amorphous In-Ga oxide (In:Ga = 1:5), O atom (bonded to 1 In and 2 Ga at 1.81 to 2.10 Å), defect-free, quenched sample 6 by LAK on r2SCAN geometries (remark: such values missed their lab check; a learned potential made the glass) => ¹⁷O QCC (C_Q) 4.66 MHz